r2SCAN-D4//ωB97X-D3(BJ) predicts that the gas-phase dissociative electron attachment e⁻ + ZnEtI → ZnEt + I⁻ (remark: not checked against measurements) has a thermochemical onset at 0 K of 0.41 eV.
HSE06-D3(BJ)//r2SCAN+rVV10 with a CCSD(T) cluster correction predicts that the etch step (*Si)(*SiH)2SiH + HF(g) → (*SiH)2SiHF + *SiH (HF breaking the Si-Si back bond) on slab of Si(110) whose top-layer atoms are each capped with one H (1.25 nm² supercell) (remark: r2SCAN+rVV10 missed its lab check on barriers) has an energy barrier from the adsorbed reactants to the transition state of 2.16 eV, a saddle-point energy relative to the separated-reactant asymptote of 2.06 eV and a ΔE‡_rev of 2.61 eV.
r2SCAN+rVV10 gives the reaction O-H* + APTES → O-Si(OEt)2(C3H8N)* + EtOH (APTES = (3-aminopropyl)triethoxysilane) on amorphous Al2O3 surface bearing 7.2 OH groups per nm² (1.11 nm² surface unit cell) (remark: not checked against measurements; one patch of a glass that a learned potential made; the slab has a lower form) an energy of the adsorbed products relative to the separated reactants of -2.79 eV, an E(separated products) − E(separated reactants) of -1.78 eV, a ΔE, separated reactants → separated products, annealed surface of -2.04 eV and an energy of desorption of the volatile product of 1.00 eV.
PBE0-D3(BJ)//ωB97X-D3(BJ) gives F atom loss from gaseous GeF(OH) to form Ge(OH) (remark: not checked against measurements) a bond dissociation energy (BDE) at 0 K of 5.53 eV.